DFT results

nitrogen incorporated in place of oxygen in an amorphous oxide of In, Ga and Zn in the atomic ratio 4:1:1, original O-site coordination: 1 Ga + 3 In at 1.98, 2.11, 2.23 and 2.43 Å, respectively; HISS (remark: a learned potential made the glass; not checked against measurements, and a related check on crystals missed; a single hole may be bound too weakly; one site in one model); transition level below conduction band (+1/0) 1.05 eV; transition level below conduction band (0/-1) 0.86 eV; transition level above valence band (+1/0) 2.21 eV; transition level above valence band (0/-1) 2.39 eV
methylated a-SiO2 (SiOCH model, 2.8 Si-CH3/nm², 1.4 OH/nm²) after the reaction O-H* + MoF6 → O-MoF5* + HF, reaction MoF5* + H2 → MoHF4* + HF, 1.45 nm² surface unit cell, gas-phase pressure of 10 Pa; transition-state theory on HSE06-D3(BJ)//r²SCAN+rVV10 (remark: not checked against measurements; one patch of a glass that a learned potential made; the slab may have a lower form); Arrhenius activation energy of the reaction from the adsorbed state (250 °C) 1.61 eV; log10 of the rate constant of the reaction from the adsorbed state in s⁻¹ (250 °C) -5.9; log10 of the reverse rate constant in s⁻¹ (250 °C) 5.1; log10 of the reaction probability per collision (250 °C) -18.0
pair of neutral Y and Hf atoms in vacuum, lowest-lying state found, central collision (b = 0), energy in the centre-of-mass frame; scalar-relativistic CCSD(T) (remark: not checked against measurements); distance of closest approach (at 300 eV) 0.935 Å; distance of closest approach (at 1000 eV) 0.693 Å; distance of closest approach (at 3000 eV) 0.513 Å
gas-phase reaction CH3C(CH2)CCH → CH2CCCH + CH3; ωB97M-V//PBE0-D3(BJ); reaction enthalpy at 298 K 383.8 kJ/mol
bare Mo(110), Cl atom (bonded to Ta, and to Mo of the surface; one of 2 alike) of intact adsorbed TaCl5, coverage 0.89 per nm²; PBEsol ΔSCF on r²SCAN+rVV10 geometries (remark: not checked against measurements; at best metastable, as a reacted form is lower); core-level Cl 2p3/2 binding-energy shift (relative to Cl bonded to Ta in gaseous TaCl5, 2.32 Å from its heavy neighbour, after adding the adsorbate-free surface's work function) -1.90 eV
amorphous 5:1:6 indium-gallium-zinc oxide, Zn atom (bonded to 4 O; 3.95 Å from the defect) at interstitial H (charge +1; as a hydroxyl; nearest metals Zn at 2.5 Å, In at 2.6 Å, In at 2.7 Å, In at 3.1 Å and Ga at 3.2 Å); HSE06 on r²SCAN geometries (remark: such values missed their lab check; a learned potential made the glass; the sign means little, as η is near 1); quadrupole coupling C_Q of ⁶⁷Zn -20.7 MHz
amorphous oxide of In and Ga in the atomic ratio 1:1, O atom (bonded to 2 In and 2 Ga; 3.43 Å from the defect) at an O vacancy holding one H (charge -1; as H on metal; the missing O was bonded to 3 In and 1 Ga; nearest metals In at 2.0 Å, Ga at 2.1 Å, In at 2.2 Å, In at 2.4 Å and Ga at 3.2 Å); DFT (r2SCAN) (remark: not checked against measurements; a learned potential made the glass; it may ionize in a larger cell; metals trap two of the electrons, and in HSE06 such forms are almost never as stable as charge +1; without the cell's charged background, about 0.2 eV higher per unit of positive charge; with the core hole its sign may differ); initial-state O 1s binding-energy shift (relative to its element's mean in the defect-free film) -0.42 eV; initial-state O 1s binding-energy shift (relative to the same atom without the defect) -0.21 eV
substrate-free HfO2 film 6 cation layers thick, cut parallel to the (-111) plane of the monoclinic P21/c crystal, 2 Hf replaced by La in the middle of the film, with 1 O vacancy, per 44 Å² cell, no adsorbates; r²SCAN on r²SCAN+rVV10 geometries (remark: not checked against measurements); solution energy (taking up hexagonal La2O3 and giving off monoclinic HfO2) 1.123 eV per La; magnitude of the change on doping in the vacuum-level step 0.36 eV
amorphous Ga-Zn oxide (Ga:Zn = 2:1), O atom (bonded to 1 Ga and 2 Zn; 3.77 Å from the defect) at interstitial H (charge +1; as a hydroxyl; nearest metals Ga at 2.4 Å, Ga at 2.5 Å, Zn at 2.8 Å, Zn at 2.9 Å and Zn at 3.3 Å); DFT (r2SCAN) (remark: not checked against measurements; a learned potential made the glass; includes a lasting rearrangement of the glass; without the cell's charged background, about 0.2 eV higher per unit of positive charge; with the core hole its sign may differ); initial-state O 1s binding-energy shift (relative to its element's mean in the defect-free film) -0.19 eV; initial-state O 1s binding-energy shift (relative to the same atom without the defect) 0.23 eV
CO adsorbed on the hydroxylated anatase TiO2 (001) surface (4.7 terminal OH nm⁻²), non-dissociative adsorption, θ = 0.78 nm⁻²; r²SCAN+rVV10 (remark: not checked against measurements; the real surface's reconstruction is left out); adsorption energy (negative if bound) -0.26 eV
gaseous PbCl3, name: lead trichloride; ωB97M-V//ωB97X-D3(BJ); Cl 3p share of the orbital emptied by vertical ionization 58 %; Pb 6s share of the orbital emptied by vertical ionization 25 %; Pb 6p share of the orbital emptied by vertical ionization 14 %; root-mean-square radius of the orbital emptied by vertical ionization 2.3 Å
α-Al2O3, interstitial argon (Ar_{i}), each chemical potential set to the energy per atom of the pure element; hybrid DFT (HSE06) (remark: a lower state may be missing; not checked against measurements); formation energy with Fermi level in mid gap 12.66 eV; most stable charge with Fermi level in mid gap 0.00 e; formation energy with Fermi level at valence band top (charge +3) 6.08 eV; formation energy with Fermi level at valence band top (charge 0) 12.66 eV; formation energy with Fermi level at valence band top (charge -2) 28.14 eV
CCHCCHO/Ru(10-15) adsorption system; r²SCAN+rVV10//rev-vdW-DF2 (remark: the same calculation in rev-vdW-DF2 missed its lab check); formation energy (against CH4(g), H2O(g) and H2(g)) 4.03 eV
amorphous In-Ga-Zn oxide (In:Ga:Zn = 2:1:1), Zn atom (neighbours O at 1.90, 1.91 and 2.02 Å; H at 1.70 Å; nearest metal In at 2.97 Å; 1.7 Å from the defect) at an O vacancy holding one H (charge +1; as H on metal; the missing O was bonded to 3 In and 1 Zn; nearest metals Zn at 1.9 Å, In at 2.2 Å, In at 2.4 Å, In at 2.6 Å and In at 3.5 Å); DFT (r2SCAN) (remark: such values missed their lab check; a learned potential made the glass); quadrupole coupling C_Q of ⁶⁷Zn 19.1 MHz; field-gradient asymmetry η 0.24
gas-phase dissociation ScCl2(SMe)⁺ → ScCl2 + SMe⁺; ωB97M-V//ωB97X-D3(BJ) (remark: not checked against measurements; unsure, as CCSD(T) disagrees); dissociation energy at 0 K 3.89 eV
amorphous In-Ga oxide (In:Ga = 1:5), O atom (bonded to 3 Ga; 2.38 Å from the defect) at interstitial H (charge -1; as H on metal; nearest metals Ga at 1.5 Å, Ga at 2.8 Å, Ga at 3.1 Å, Ga at 3.3 Å and In at 3.4 Å); DFT (r2SCAN) (remark: not checked against measurements; a learned potential made the glass; usually not the lowest form at this charge; without the cell's charged background, about 0.2 eV higher per unit of positive charge; with the core hole its sign may differ); initial-state O 1s binding-energy shift (relative to its element's mean in the defect-free film) 0.14 eV; initial-state O 1s binding-energy shift (relative to the same atom without the defect) -0.06 eV
amorphous oxide of Ga and Zn in the atomic ratio 1:5, O atom (bonded to 1 Ga and 2 Zn; 3.99 Å from the defect) at an O vacancy holding one H (charge -1; as H on metal; the missing O was bonded to 1 Ga and 2 Zn; nearest metals Zn at 1.8 Å, Zn at 2.1 Å, Zn at 2.7 Å, Zn at 2.7 Å and Ga at 2.9 Å); LAK on r²SCAN geometries (remark: such values missed their lab check; a learned potential made the glass; metals trap two of the electrons, and in HSE06 such forms are almost never as stable as charge +1); quadrupole coupling C_Q of ¹⁷O 4.26 MHz
orthorhombic Hf0.5Zr0.5O2 (Pbcn, nonpolar) doped with 6.25 cation% Ta and 3.12 anion% N, zero stress, one Hf15Zr15Ta2O62N2 special quasirandom structure (SQS); r²SCAN+rVV10; effective coordination number of O 2.9; mean bond length of O 2.085 Å; effective coordination number of N 2.6; mean bond length of N 2.001 Å
amorphous oxide of Ga and Zn in the atomic ratio 5:1, Ga atom (neighbours O at 1.78, 1.82, 1.88 and 1.88 Å; nearest metal Ga at 2.98 Å; 4.59 Å from the defect) at an O vacancy (charge +1; the missing O was bonded to 2 Ga and 1 Zn; nearest metals Ga at 1.9 Å, Ga at 1.9 Å, Zn at 2.6 Å, Ga at 3.1 Å and Ga at 3.3 Å); DFT (r2SCAN) (remark: not checked against measurements; a learned potential made the glass; this method's Ga and In couplings were 30 to 70% too small in two measured radicals; the isotropic part lacks core polarization; this form is never the stable one in HSE06); isotropic ⁶⁹Ga hyperfine coupling 59.1 MHz; principal ⁶⁹Ga hyperfine value (smallest in size) 55.2 MHz; principal ⁶⁹Ga hyperfine value (middle in size) 55.9 MHz; principal ⁶⁹Ga hyperfine value (largest in size) 66.2 MHz
bare a-InGaZnO4, In atom (in C4H10In; bonded to 2 C, and to 2 O of the surface) of reacted InEt3 (split into C4H10In (on O) and C2H5 (on In)), adsorption density 0.86 nm⁻²; HSE06 ΔSCF on r²SCAN+rVV10 geometries (remark: not checked against measurements; one small patch, and a learned potential made the glass; other products may be lower); core-level In 3d5/2 binding-energy shift (relative to In bonded to 3 C in gaseous InEt3) 0.11 eV
cubic NTi (space group Fm-3m), iron replacing nitrogen (Fe_{N}); DFT (r2SCAN) (remark: not checked against measurements); solution energy (against bulk Fe and N2) 7.28 eV
180° domain wall on (100) in ferroelectric orthorhombic Pca2_1 Hf0.5Zr0.5O2 with Y substituted for Hf at the wall, same tetragonal pattern in both domains, no polar-layer offset, cation species alternating by plane along [001], defect charge -1, site (0, 0, 0) of the nonpolar parent cell, wall area per defect 51 Å², wall moving by the shift-inside path (O stays within its cation tetrahedron); r²SCAN on r²SCAN+rVV10 geometries (remark: not checked against measurements; the fixed cell favours places midway through a step; depends on the cell's width; uncorrected for its images' field, which can attract the wall); barrier for the wall to step through the defect (easier direction) 0.053 eV; barrier for the wall to step through the defect (harder direction) 0.055 eV; highest overall climb for the wall to pass the defect (easier direction) 0.351 eV; highest overall climb for the wall to pass the defect (harder direction) 0.386 eV
orthorhombic NiSi (space group Pnma), suspended (001)-oriented film, 0.56 nm in thickness,, 8 atomic layers thick, terminated on each side by Si 0.59 Å above the next Ni plane before relaxation, current in the [100] direction at 300 K; PBEsol on rescaled r²SCAN geometries (remark: not checked against measurements; a slightly lower magnetic state may exist); ballistic conductance per width (Fermi level shifted by -0.2 eV) 3.84 G₀/nm; ballistic conductance per width (Fermi level shifted by -0.1 eV) 4.33 G₀/nm; ballistic conductance per width (Fermi level shifted by +0.1 eV) 5.38 G₀/nm; ballistic conductance per width (Fermi level shifted by +0.2 eV) 5.93 G₀/nm
Si at the Σ5 (001) twist GB in fcc Ir, 1 solute atom per 0.74 nm²; DFT (r2SCAN) (remark: this method missed its lab check); segregation energy from a substitutional site in bulk Ir (negative if bound) (most stable site) -0.76 eV
GaN, oxygen replacing nitrogen (O_{N}), best-case growth conditions for incorporation, μ_O = -3.37 eV and μ_N = -1.13 eV with the elemental standard states as zero; r²SCAN with HSE06 band edges (remark: not checked against measurements); formation energy with Fermi level at valence band top (charge +1) -1.86 eV; formation energy with Fermi level in mid gap -0.25 eV
clean MgO(100) surface, etch step *MgBr + HBr(g) → *MgBr-Br + H (on 1 O) (HBr splitting its H-Br bond; once the site has reacted with 1 HBr), lateral cell size: 1.41 nm²; rev-vdW-DF2//r²SCAN+rVV10 (remark: not checked against measurements; a barrierless path may exist; a lower path may exist; the product isn't quite the equation's); reverse barrier (from an intermediate) 0.76 eV
3C-CSi, interstitial silver (Ag_{i}), most stable configuration on the diffusion path; DFT (r2SCAN) (remark: a rival form or path lies close; not checked against measurements); isotropic principal value of the elastic dipole (positive if it expands the crystal) (charge +1, Fermi level at the valence band top) 28.3 eV
gaseous NbH⁻, quartet, anion of: niobium monohydride; B2GP-PLYP-D3(BJ)//ωB97X-D3(BJ) (remark: a ground state's spin is unsure; spin-contaminated); electronic energy of the sextet relative to the quartet 0.15 eV
monoclinic HfO2, interstitial lithium (Li_{i}), net magnetization 1 μB (q = 0), 0 μB (q = -1); DD-r²SCAN (remark: one charge is never the lowest (negative U); such values missed their lab check); vertical photoionization energy (electron release from charge -1) 1.52 eV
a proton bound to O at the 180° domain wall on (100) in polar orthorhombic (Pca21) Hf0.5Zr0.5O2, with the tetragonal pattern reversed and the polar layers in register, cations ordered in planes that alternate along c, charge +1, defect at (0.25, 0.75, 0.25) of the non-polar parent's cell, 3-fold O site, one defect per 51 Å² of wall, wall moving with oxygen crossing the cation plane; LDA on r²SCAN+rVV10 geometries (remark: not checked against measurements; uncorrected for its images' field, which can attract the wall); barrier for the wall to step through the defect (easier direction) 0.023 eV; barrier for the wall to step through the defect (harder direction) 0.243 eV; highest overall climb for the wall to pass the defect (easier direction) 0.489 eV; highest overall climb for the wall to pass the defect (harder direction) 0.506 eV
monoclinic-phase HfO2(001) capacitor with TaN(001) electrodes, O atom (bonded to 2 Hf at 1.91 to 1.94 Å with an angle of 134°; 3.2 Å into the monoclinic HfO2(001) from the electrode's outer plane) in a stack; PBEsol ΔSCF on r²SCAN geometries (remark: atoms' shifts narrowly missed their lab check; one small model of the interface; the stack has a lower, rebuilt form; the oxide's binding energies are probably too high); core-level O 1s binding energy (from the Fermi level, calibrated to one measured line) 530.95 eV
gas-phase reaction Ti(OMe)4(CO) → Ti(OMe)4 + CO; PBE0-D3(BJ) (remark: not checked against measurements; a ligand is only loosely held); bond dissociation enthalpy at 298 K 7.5 kJ/mol; reaction entropy at 298 K and 1 bar 101 J/(mol K)